Simulation summary

Q: What does LDA give for CoNi$_5$ in P$\bar{6}$m2?
A: The magnetic moment is 0.8 μB per atom.